Simulation summary

Formula; Symmetry; Theory; Result
Pd6Cu5P; Immm; DFT (r2SCAN); "plasma energy 4.64 eV; RMS Fermi velocity 6.31 ×10⁵ m/s; interconnect figure of merit ρλ 15.0 ×10⁻¹⁶ Ω m²; plasma frequency along the direction where it is lowest 4.20 eV; largest principal plasma frequency 5.15 eV; best-axis ρλ 12.2 ×10⁻¹⁶ Ω m²"
ZrTi5Fe6; Cmmm; DFT (r2SCAN); "plasma energy 3.37 eV; RMS Fermi velocity 5.29 ×10⁵ m/s; interconnect figure of merit ρλ 24.1 ×10⁻¹⁶ Ω m²; plasma frequency along the direction where it is lowest 3.12 eV; largest principal plasma frequency 3.52 eV; best-axis ρλ 22.3 ×10⁻¹⁶ Ω m²"
Nb3In; Cmcm; DFT (r2SCAN); "plasma energy 2.96 eV; RMS Fermi velocity 3.36 ×10⁵ m/s; interconnect figure of merit ρλ 20.1 ×10⁻¹⁶ Ω m²; plasma frequency along the direction where it is lowest 2.67 eV; largest principal plasma frequency 3.30 eV; best-axis ρλ 17.0 ×10⁻¹⁶ Ω m²"
Hf2Zr4C3P3; C2/c; DFT (r2SCAN); "plasma energy 4.17 eV; RMS Fermi velocity 5.01 ×10⁵ m/s; interconnect figure of merit ρλ 14.6 ×10⁻¹⁶ Ω m²; plasma frequency along the direction where it is lowest 1.80 eV; largest principal plasma frequency 4.95 eV; best-axis ρλ 10.3 ×10⁻¹⁶ Ω m²"
La4OsRhCl2; P2/m; r²SCAN+rVV10; "plasma energy 2.95 eV; RMS Fermi velocity 4.82 ×10⁵ m/s; interconnect figure of merit ρλ 28.7 ×10⁻¹⁶ Ω m²; plasma frequency along the direction where it is lowest 1.09 eV; largest principal plasma frequency 3.58 eV; best-axis ρλ 19.5 ×10⁻¹⁶ Ω m²"
La7Sn3N2; Cmmm; DFT (r2SCAN); "plasma energy 2.66 eV; RMS Fermi velocity 3.66 ×10⁵ m/s; interconnect figure of merit ρλ 26.3 ×10⁻¹⁶ Ω m²; plasma frequency along the direction where it is lowest 2.20 eV; largest principal plasma frequency 2.93 eV; best-axis ρλ 22.4 ×10⁻¹⁶ Ω m²"
Zr6PdGa; Pm-3; DFT (r2SCAN); "plasma energy 3.37 eV; RMS Fermi velocity 2.77 ×10⁵ m/s; interconnect figure of merit ρλ 13.7 ×10⁻¹⁶ Ω m²; spin polarization of the current 2 %"
SrRh3B2; P6/mmm; DFT (r2SCAN); "plasma energy 3.65 eV; RMS Fermi velocity 5.70 ×10⁵ m/s; interconnect figure of merit ρλ 22.4 ×10⁻¹⁶ Ω m²; plasma frequency along the direction where it is lowest 3.20 eV; largest principal plasma frequency 4.41 eV; best-axis ρλ 15.6 ×10⁻¹⁶ Ω m²"